Calculated properties

When the (100) facet of ordered Ba1.5Sr0.5Ge (P21/m) is calculated with r²SCAN (remark: on (100), with the saddle 0.01 eV below the gas), the NH3 dissociation barrier starting from the gas-phase molecule at the r2SCAN level is 0.00 eV. We ran r²SCAN+U+rVV10 on Cu3La2O6 (Cmmm) and found that its bulk modulus B is 138 GPa. When Ga7TcSi7O28P (P1) is calculated with r²SCAN, the mean atomic volume is 11 Å^3/atom. We ran r²SCAN on VCr2BO6 (Pna21) and found that its ΔH_f is -2.5 eV atom⁻¹. We ran r²SCAN on Ir6Sr2KSi2As4 (I4/mmm) and found that its D_calc is 9.55 g/cm3, its formation energy with respect to competing phases is 60 meV atom⁻¹, its atomization energy per atom is 5.23 eV atom⁻¹ and its D(E_F) is 0.36 per eV per atom. We ran BEEF-vdW on Sn7ZnPt4 (P-43m) and found that its net spin moment is 0.0 μB/atom. We ran the study of doping limits (r²SCAN+rVV10, against HSE06's band edges) on WSn3S5 (Pc) and found that its p-type doping limit above the VBM is -0.19 eV and its n-type pinning energy below the CBM is -0.03 eV. We ran OFR2 on RuCoFe2 (Fm-3m) and found that its ΔH_f is 0.1 eV atom⁻¹. We ran HSE on Ca4CN4 (Pnma) and found that its ΔH_f is -0.8 eV atom⁻¹. When TlNa7Cl8 (P4/mmm) is calculated with r²SCAN+rVV10, the bulk modulus B is 27 GPa. We ran GGA-PBEsol on SnAuAg2 (Pmmn) and found that its bulk modulus B is 108 GPa. We ran HSE on ZnVO3F (Pmn21) and found that its computed direct gap E_g^dir is 2.84 eV.